DFT results

1. hexagonal magnesium diboride (10-11) surface, 12.7 Å thick layer: HSEsol near-Fermi-level density of states (DOS, window half-width ≈ 0.2 eV) 0.171 states/eV per atom
2. tetragonal RhPt3 (100) surface (space group I4/mmm), 7.8 Å thick layer: HSE12s near-Fermi-level density of states (DOS, window half-width ≈ 0.2 eV) 0.991 states/eV per atom